Simulation summary

[SevenNet-0 (machine-learned potential)] tetragonal Lu2YAlO6 (#87) (remark: without LO-TO splitting): maximum zone-center phonon frequency (no LO-TO splitting) = 826 cm⁻¹
[r2SCAN meta-GGA] tetragonal B2PN (#115), -0.8% equibiaxial strain in (001) (remark: without LO-TO splitting): maximum zone-center phonon frequency (no LO-TO splitting) = 931 cm⁻¹